According to HSE06, RbScGaF7 (Amm2) (+1.2% uniaxial strain along [001]) has a calculated bandgap energy of 7.11 eV.
According to LDA, Co₂Ag₃Ir₃ (Amm2) (with the lattice vectors of Co₂Ag₃Cu₃) has a calculated bandgap energy of 0.00 eV.